{"formula": "bixbyite In2O3", "sg": "Ia-3", "case": "Sc on In's site, C2-symmetric In site, neutral", "xc": "HSE06", "nearest-neighbor Sc–O distance (2 O atoms) [Å]": 2.09, "radial force constant kr between Sc and each of its 2 nearest O neighbours [eV/Å²]": 3.8, "d(Sc–O) for the 3rd–4th nearest O atoms [Å]": 2.15, "Sc–O stretching force constant for the 3rd to 4th nearest O atoms [eV/Å²]": 2.8, "distance from Sc to each of its 5th through 6th closest O neighbors [Å]": 2.20, "Sc–O stretching force constant for the 5th to 6th nearest O atoms [eV/Å²]": 1.8}
{"formula": "rutile SnO2", "case": "Sc_Sn, in the q = -1 charge state", "xc": "HSE06", "nearest-neighbor Sc–O distance (6 O atoms) [Å]": 2.10, "radial force constant kr between Sc and each of its 6 nearest O neighbours [eV/Å²]": 3.8}
{"formula": "alpha-Al2O3", "sg": "R-3c", "case": "Sc_Al, charge state q = 0", "xc": "PBEsol", "nearest-neighbor Sc–O distance (3 O atoms) [Å]": 1.97, "radial force constant kr between Sc and each of its 3 nearest O neighbours [eV/Å²]": 10.8, "distance from Sc to each of its 4th through 6th closest O neighbors [Å]": 2.13, "Sc–O stretching force constant for the 4th to 6th nearest O atoms [eV/Å²]": 3.6}
{"formula": "ZnInGaO4", "sg": "R3m", "case": "Sc_In, ordered structure, neutral charge state", "xc": "r2SCAN", "nearest-neighbor Sc–O distance (6 O atoms) [Å]": 2.15, "radial force constant kr between Sc and each of its 6 nearest O neighbours [eV/Å²]": 2.8}